Calculated properties

Within HSE06, ordered Hg0.5Zn0.5Se0.25S0.75 in C2, No. 5 is found to have a volume of 23.5 Å³/atom.
Within BEEF-vdW, W2IrNi in Pmm2 (-1.5% uniaxial strain along [100]) is found to have a density of states within about 0.2 eV of the Fermi level of 0.682 states/eV per atom, a mean Fermi velocity of 4.135 10⁵ m/s, an energy relative to the unstrained cell of 4.807 meV/atom and a uniaxial stress, positive in tension of -6.979 GPa.
ordered Hg0.75Zn0.25Te in Amm2, No. 38 was studied in rev-vdW-DF2, where its formation energy equals -0.15 eV/atom.
Pb3PtSeTe3 in R3m, No. 160 was studied in AM05, where its calculated band gap equals 0.00 eV.
Within MS-B86bl, ordered Sn0.5Ge2.5Pb2 in R3m, No. 160 (remark: doubtful: it includes the strain energy of another functional's geometry) is found to have a formation energy of 0.21 eV/atom.
Within r2SCAN0, Cu3As in Pm-3m is found to have a calculated band gap of 2.37 eV.
Within LDA, ordered Mg0.5Zn0.5O in P3m1, No. 156 (-2% biaxial strain in the (0001) plane) is found to have a volume of 11.3 Å³/atom.
Tl2MoNaF6 in Fm-3m, No. 225 (-1% biaxial strain in the (111) plane) was studied in PET-OMat-S (machine-learned potential) (remark: without LO-TO splitting), where its highest zone-center phonon equals 496 cm-1.
Within DD-PBE0, Ag2AcBSe2S2 in C2, No. 5 is found to have a calculated band gap of 1.15 eV.
Within r²SCAN, Ni2CoGe3 in P4/mmm, No. 123 is found to have a density of states within about 0.2 eV of the Fermi level of 0.365 states/eV per atom, a spin polarisation near the Fermi level of 9.36 % and a largest spin moment on one atom of 1.069 μB.
Within PET-MAD-S 1.6 (machine-learned potential), AlGeO3 in P-31m, No. 162 (at 2.5 GPa) is found to have a mean lattice thermal conductivity at 300 K of 36.06 W/(m K), a lattice thermal conductivity across the c axis at 300 K of 42.31 W/(m K), a lattice thermal conductivity along the c axis at 300 K of 23.55 W/(m K) and a mean lattice thermal conductivity at 300 K with a single isotope of each element of 37.41 W/(m K).
CsCdTlCl6 in P312 was studied in PBEsol, where its electron effective mass equals 1.00 m_e.
Within r²SCAN, Li3PSe4 in I-42m is found to have a hole mass (harmonic mean over directions) of 1.047 m_e.
Within MACE-MPA-0 (machine-learned potential), TlAgSSe in I2_12_12_1, No. 24 (remark: without LO-TO splitting) is found to have a highest zone-center phonon of 241 cm-1.
Within MACE-MPA-0 (machine-learned potential), YInSbAsO8 in I-4m2 is found to have a bulk modulus of 131 GPa.
Within r2SCAN+SOC, TaHfSi2CGe3 in Cm, No. 8 is found to have a volume of 18.3 Å³/atom.